Computed values

At the r²SCAN level, MgZn₂O₃ (space group Imm2, No. 44) shows a highest polar longitudinal optical phonon frequency of 638 cm^-1.
According to r²SCAN, HfTiO4 (space group P-1) has a highest polar longitudinal optical phonon frequency of 831 cm^-1.
According to r²SCAN, Na₂Tm₂B₂TeO₁₀ (space group P2₁/c, No. 14) has a highest polar longitudinal optical phonon frequency of 1469 cm^-1.
At the r2SCAN and r2SCAN+rVV10 level, CuAl5Te8 (space group C2) shows a highest polar longitudinal optical phonon frequency of 362 cm^-1.
According to r2SCAN+rVV10 and HSE06, CaMn₂Sb₂ (space group P3̄m1, No. 164) has a highest polar longitudinal optical phonon frequency of 225 cm^-1.
According to r2SCAN and r2SCAN+rVV10, ordered GaSb₀.₅P₀.₅ (space group P4̄m2, No. 115) has a highest polar longitudinal optical phonon frequency of 345 cm^-1.
According to r2SCAN and r2SCAN+rVV10, Ag2InAlTe4 (space group I-4) has a highest polar longitudinal optical phonon frequency of 315 cm^-1.
According to r2SCAN+U and HSE06, Y2MnGe4O12 (space group Cmme) has a highest polar longitudinal optical phonon frequency of 881 cm^-1.
According to r²SCAN, SrAl2O4 (space group P63) has a highest polar longitudinal optical phonon frequency of 935 cm^-1.
According to r2SCAN and r2SCAN+rVV10, BaBS₃ (space group P1, No. 1) has a highest polar longitudinal optical phonon frequency of 980 cm^-1.
At the r²SCAN level, Ag₃PS₄ (space group P4̄3n, No. 218) (remark: has imaginary modes) shows a highest polar longitudinal optical phonon frequency of 524 cm^-1.
According to r²SCAN, C40 CrSi₂ has a highest polar longitudinal optical phonon frequency of 512 cm^-1.
According to r²SCAN, KNaSmNbO₅ (space group P4/nmm, No. 129) has a highest polar longitudinal optical phonon frequency of 845 cm^-1.
At the r2SCAN and r2SCAN+rVV10 level, Ca₃AsCl₃ (space group Pm3̄m, No. 221) shows a highest polar longitudinal optical phonon frequency of 304 cm^-1.
At the r2SCAN and HSE06 level, Mg₂InIrO₆ (space group R3, No. 146) shows a highest polar longitudinal optical phonon frequency of 720 cm^-1.
At the r²SCAN level, SrPt(PO₄)₂ (space group C2/c, No. 15) shows a highest polar longitudinal optical phonon frequency of 1195 cm^-1.
At the r²SCAN level, TmVO4 (space group I41/amd) shows a highest polar longitudinal optical phonon frequency of 976 cm^-1.
According to r2SCAN and r2SCAN+rVV10, BaSiS₃ (space group C2/c, No. 15) has a highest polar longitudinal optical phonon frequency of 640 cm^-1.
According to r²SCAN, BaC₂ (space group C2/c, No. 15) has a highest polar longitudinal optical phonon frequency of 321 cm^-1.
According to r2SCAN and r2SCAN+rVV10, defect chalcopyrite HgGa₂Se₄ has a highest polar longitudinal optical phonon frequency of 274 cm^-1.
At the r²SCAN level, Rb3AlO3 (space group C2/m) shows a highest polar longitudinal optical phonon frequency of 784 cm^-1.
According to r2SCAN and r2SCAN+rVV10, Pb₂CdO₂Cl₂ (space group C2/m, No. 12) has a highest polar longitudinal optical phonon frequency of 522 cm^-1.
At the r2SCAN and r2SCAN+rVV10 level, HfSnTe₄ (space group Cmc2₁, No. 36) shows a highest polar longitudinal optical phonon frequency of 207 cm^-1.
According to r2SCAN and HSE06, Ba₂CuF₆ (space group Cmce, No. 64) has a highest polar longitudinal optical phonon frequency of 555 cm^-1.